Calculations on SiMe2(NMe2)2 adsorbed on amorphous SiO2 with 4.1 OH per nm² (not dissociated, surface concentration 0.69E14 cm-2) with r²SCAN+rVV10 (remark: this method missed its lab check; one small patch, and a learned potential made the glass; the surface is metastable, as it has a lower form) yield an adsorbate binding energy E<sub>b</sub> (more negative = stronger binding) of -1.30 eV.